Calculated properties

monoclinic ThCO6Te [P2_1/c] | hybrid DFT (HSE06) | theoretical band gap 5.39 eV
ThMn2BiN [Cmcm] | r2SCAN+rVV10 | net magnetic moment 0.00 μB/atom
ReO3-type HfCaF6 | PBE0 | formation energy -4.06 eV/atom
rhombohedral Mg7Dy [R-3m], spin polarisation off | DFT (PBE) | bulk modulus 37 GPa